Simulation summary

r2SCAN+rVV10 gives the etch step (*Si)SiCl3 + HCl(g) → *SiH + SiCl4(g) (HCl breaking the last Si-Si back bond; once the site has reacted with 2 HCl) on Si(100) 2×1 with both atoms of every dimer bearing one H (1.18 nm² cell) a zero-point correction to the adsorption energy before reaction of 0.02 eV.